Calculated properties

[r²SCAN] hexagonal GePdTi [P6₃mc, hexagonal]: field gradient Vzz (Ti) = -2.39 ×10²¹ V/m², field gradient's asymmetry (Ti) = 0.10, quadrupole coupling size (Ti) = 14.3 MHz, highest NQR line (Ti) = 3.06 MHz, field gradient Vzz (Pd) = 0.26 ×10²¹ V/m², field gradient's asymmetry (Pd) = 0.80
[r²SCAN+rVV10] orthorhombic BeSeO₄·4H₂O [Cmce, orthorhombic]: electrons per atom (filled shells, H 1s) = 0.4, band centre from the valence band top (filled shells, H 1s) = -6.70 eV, electrons per atom (filled shells, Se 4p) = 1.4, band centre from the valence band top (filled shells, Se 4p) = -4.83 eV, electrons per atom (filled shells, O 2p) = 5.0, band centre from the valence band top (filled shells, O 2p) = -2.89 eV
[r²SCAN+rVV10] triclinic C₁₀H₈MnN₁₄ [P1̄, triclinic]: nearest neighbours (C–H) = 1.08 Å, nearest neighbours (N–N) = 1.13 Å, nearest neighbours (C–N) = 1.34 Å, nearest neighbours (C–C) = 1.38 Å, nearest neighbours (Mn–N) = 2.19 Å
[HSE] triclinic FrMn(HSO₄)(SO₄)·2H₂O [P1, triclinic]: theoretical least direct gap = 5.60 eV, theoretical band gap with spin-orbit coupling = 5.51 eV
[r²SCAN] monoclinic Bi₂Hf₃Zr₂ [C2/m, monoclinic]: states at the Fermi level = 0.67 per eV per atom
[r²SCAN] rhombohedral Au₉Sn₂Sr [R3̄m, rhombohedral]: formation energy = -0.2 eV/atom
[r²SCAN+rVV10] orthorhombic BiCsRbTl [Imm2, orthorhombic]: nearest neighbours (Tl–Bi) = 3.07 Å, nearest neighbours (Cs–Rb) = 3.83 Å
[r²SCAN] Sc2RhPt3Si4 [P-4m2]: interband ε2 (3 eV) = 15, interband ε2 (5 eV) = 7.8
[r²SCAN] NaTlP2O6 [C2/c]: theoretical least direct gap with spin-orbit coupling = 4.75 eV
[r²SCAN+rVV10] rhombohedral AsBi [R3m, rhombohedral]: interband ε2 (0.5 eV) = 20, interband ε2 (0.75 eV) = 61, interband ε2 (1 eV) = 52, interband ε2 (1.25 eV) = 54, interband ε2 (1.5 eV) = 55, interband ε2 (2 eV) = 51
[r²SCAN+rVV10] tetragonal AgBr₄K₂ [P4/mmm, tetragonal]: distance to the next valence band of its spin = 0.91 eV
[r²SCAN] tetragonal AlCaFGe [P4/nmm, tetragonal]: mean electron effective mass = 0.28 m_e